Simulation summary

* Co21Ga2B6 in #225: r²SCAN density 8.53 g/cm³, energy above competing phases 33 meV/atom, cohesive energy 5.01 eV/atom, states at Fermi level 0.89 per eV per atom
* Pd11Ag24I in Cm: r²SCAN density 10.67 g/cm³, energy above competing phases 58 meV/atom, cohesive energy 3.23 eV/atom, states at Fermi level 0.28 per eV per atom
* ZrSi2 in #180: r2SCAN+rVV10 (remark: with most of the surface rearranged) mean surface energy of the equilibrium shape 1.38 J/m², share of the equilibrium shape on its main form of face 80 %, flatness of the equilibrium shape 1, elongation of the equilibrium shape 1.02, sphericity of the equilibrium shape 0.93, formation energy of a 5 nm particle -0.336 eV per atom
* NaMg7Hg23BS32 in Cm: HSEsol volume 23.9 Å³/atom
* Ni2ThO4 in P4/nmm, (101) surface: r2SCAN+U surface energy 1.06 J/m2
* Pd5PbBi in #139: r²SCAN shear modulus 27 GPa, Young's modulus 76 GPa
* FeCo6Ni in #187: r²SCAN largest atomic moment 2.87 μB, magnetisation 1.91 T, size of the spin polarisation at Fermi level 62 %, lead of parallel spins over the best other order 129 meV per magnetic atom
* MgZrAs2 in #166: r²SCAN volume 20.8 Å³/atom
* In2(CN2)3 in #12: r2SCAN+rVV10 volume 13.8 Å³/atom
* CuCrO4 in #2: r2SCAN+U+rVV10 volume 11.6 Å³/atom
* Ti6NiSb6 in #189: r²SCAN volume 20.7 Å³/atom
* rhombohedral YOF in R-3m: r²SCAN density 5.23 g/cm³, energy above competing phases -28 meV/atom, cohesive energy 6.82 eV/atom [experiment: density = 5.23 g/cm³ (rhombohedral, powder, X-ray density, X-ray diffraction)]